| formula | system | functional | remark | shortest bond length Si-C [Å] | longest bond length Si-C [Å] | bond length Si-Cl [Å] | bond length Si-O (to the surface) [Å] | height above the adsorbate-free surface's top heavy atom [Å] |
|---|---|---|---|---|---|---|---|---|
| clean (-111) face of ZrO₂ in the monoclinic phase | Si atom (in C2H6ClSi; bonded to 2 C and Cl, and to O of the surface) of reacted SiMe2Cl2 (split into C2H6ClSi (on O and Zr) and Cl (on Zr)), 0.75 nm⁻² coverage | r2SCAN+rVV10 | other products may be lower | 1.84 | 1.86 | 2.15 | 1.63 | 1.7 |